When La<sub>4</sub>RhGe<sub>3</sub> (No. 25) is calculated with r2SCAN, the shortest Rh–Ge distance is 2.66 Å, the nearest-neighbour Ge–Ge distance is 2.71 Å, the shortest La–Rh distance is 2.78 Å and the shortest La–Ge distance is 3.10 Å.

When LiFeHP<sub>2</sub>O<sub>7</sub> (No. 2) is calculated with r2SCAN+U, the average QTAIM atomic volume of Li is 3.8 Å³, the average QTAIM atomic volume of Fe is 9.8 Å³, the average QTAIM atomic volume of H is 1.3 Å³, the average QTAIM atomic volume of P is 2.8 Å³ and the average QTAIM atomic volume of O is 15.1 Å³.

We ran r2SCAN+rVV10 on C<sub>14</sub>H<sub>12</sub>Cl<sub>2</sub>OS (No. 1) and found that its shortest C–H distance is 1.08 Å, its nearest-neighbour C–C distance is 1.39 Å, its shortest O–S distance is 1.49 Å and its shortest C–Cl distance is 1.74 Å.

We ran r2SCAN+U shifted to the HSE06 gap on V2OF5 (Pc) and found that its refractive index n in the crystallographic c direction at λ = 589 nm is 1.71, its refractive index along the b axis at 589 nm is 1.98 and its refractive index at 589 nm normal to the bc plane is 2.10.